Calculated properties

| formula | system | functional | remark | adsorption energy before reaction (negative if bound) [eV] | reaction energy (from the separated reactants to the separated products) [eV] | reaction energy (from the separated reactants to the adsorbed products, before desorption) [eV] | desorption energy of the gaseous product [eV] |
|---|---|---|---|---|---|---|---|
| Si(001)-(2×1):H with non-rebonded SB steps | reaction Ge2H6(g) + H* → GeH3* + GeH4(g) (exchange with a surface group; the molecule's Ge atom gives one of its own H atoms to the leaving group, and takes the surface's) at a surface Si atom at a step's edge, 4.73 nm² supercell | rev-vdW-DF2//r2SCAN+rVV10 | not checked against measurements | -0.33 | 0.01 | -0.20 | 0.21 |
| α-cristobalite SiO2(101) with 4.9 single silanols per nm² | reaction O-SiMe3* + BCl3 → O-BCl2* + SiMe3Cl (inhibitor's displacement; following O-H* + SiMe3(NMe2) → O-SiMe3* + HNMe2; the grafted Si is bonded to one O of the surface), 1.63 nm² cell | r2SCAN+rVV10 | not checked against measurements | -0.66 | -0.32 | -0.87 | 0.54 |